WNi [No. 123], (101) surface plane, 10.8 Å thick layer by GGA-PBEsol -> surface energy 2.67 J/m²